compound; space group; functional; mean interband ε2 from 800 to 2500 nm
Pt₄ZrCa₂Ge₃; P4̄m2; r²SCAN; 28